First-principles data

YPdAl₂ in Cmcm, #63; r2SCAN+SOC; formation energy per atom: -0.9 eV/atom
Zr₄AgGa in I422, #97, [100] axis strained uniaxially by -0.8%; PBEsol; electronic density of states near the Fermi level (within about 0.2 eV): 1.101 states/eV per atom; E_strained − E_unstrained: 0.433 meV/atom; applied uniaxial stress (σ > 0 for tension): -0.769 GPa
BaSrZn₄In₂Ga₂ in Amm2, #38; HISS; atomic volume: 23 Å^3/atom
RbLaSe2 in P-3m1; PBEsol; directionally averaged long-wavelength refractive index: 2.301; optical anisotropy Δn (n_e − n_o): -0.297
Ba₂VSbO₆ in Fm-3m, #225; r²SCAN (remark: doubtful: the run may have ended in a false, metastable or unconverged electronic or spin state); calculated energy gap: 0.0 eV
HfZrS₄ in P-3m1, #164, (0001) biaxial strain, ε = +0.75%; r2SCAN+D3(BJ); strain perpendicular to the (0001) plane: -0.336 %
BaZnOSe in P6₃mc, #186; MACE-MPA-0+D3(BJ) (machine-learned potential); bulk modulus B: 55 GPa
SrCaAuSb in F-43m, #216; HSE06; calculated energy gap: 0.7 eV
LuRhF₆ in R-3, #148; PBEsol+DMFT; maximum dynamically screened moment of a d shell in the paramagnetic state: 0.000 μB; largest instantaneous d-shell magnetic moment: 0.780 μB
CsRb₄ICl₄ in Imm2, #44; HSE06; atomic volume: 41 Å^3/atom
W₂Nb₃C₅ in P-6m2, #187; r²SCAN; mass density: 10.59 g/cc; nearest-neighbor distance averaged over all atoms: 2.220 Å; lattice parameter a: 2.989 Å; c lattice constant: 14.31 Å; mean Nb-site bond distance (CN = 6): 2.273 Å
Si2CSn in Fmm2, +2.4% biaxial strain in the (001) plane; optB88-vdW; atomic volume: 20 Å^3/atom
BiSbSiO5 in Cm; CAM-B3LYP; calculated energy gap: 6.7 eV
LaRhF₆ in R-3, #148, keeping the YRhF₆ lattice; PBEsol; total (electronic + ionic) dielectric constant: 7
B₂NP in R3m, #160, (0001) biaxial strain, ε = +1.5%; HSE06; calculated energy gap: 1.3 eV
Bi₂O₂S in Pnnm, #58, under 12 GPa; r²SCAN; atomic volume: 16 Å^3/atom
Nb₃VZn₂C₂ in P3m1, #156; SevenNet-0 (machine-learned potential); bulk modulus B: 151 GPa
La₂YO₃ in P-3m1, #164; PBEsol; calculated energy gap: 0.0 eV
BP in P6₃/mmc, #194, under 2 GPa; mBEEF; electronic density of states near the Fermi level (within about 0.2 eV): 0.221 states/eV per atom; ⟨v_F⟩: 11.06 10⁵ m/s
Rb₂KTeH in P4/mmm, #123, [100] axis strained uniaxially by +1%; SG4 (remark: without LO-TO splitting); highest Γ-point phonon frequency: 681 cm⁻¹
TiPd₃Zn₂ in P4/mmm, #123; HSE06; calculated energy gap: 0.0 eV
RuIr3 in Cmmm; HSE06; electronic density of states near the Fermi level (within about 0.2 eV): 0.702 states/eV per atom; ⟨v_F⟩: 7.946 10⁵ m/s
LaCuPdAu in Pmmm, #47; PBEsol+SOC; calculated energy gap: 0.0 eV
AlGaO₂ in Imm2, #44; HSE06 (remark: doubtful: it includes the strain energy of another functional's geometry); energy of mixing ΔE_mix (reference states: GaO and AlO, both in space group Immm): -49.28 meV/atom